Computed values

MnTiGeO₅ (Pnnm, No. 58), (101) surface plane by r²SCAN+U => surface energy σ 0.6 J/m2
Na₅Ca₂LaN₂ (Cm, No. 8) by vdW-DF-cx => net magnetic moment μ 0.0 Bohr magnetons per atom